Simulation summary

TiSnS₄ [P3m1], gallium substitutional on tin (GaSn), 1 out of 4 by PBE+D3(BJ) => ΔE_sub 0.47 eV
In5PSb4 [R3m], Sn substituting for Sb (site 4 of 4), 1 in 12 by r2SCAN meta-GGA => average DOS within approximately ±0.4 eV of the Fermi level 0.126 states/eV per atom